Computed values

gas-phase dissociation SiH3CH2SiH2Me → SiH3CH2SiHCH3 + H, parent molecule: 1,3-disilabutane by PBE0-D3(BJ)//ωB97X-D3(BJ) (remark: not checked against measurements) => BDE(0 K) 3.72 eV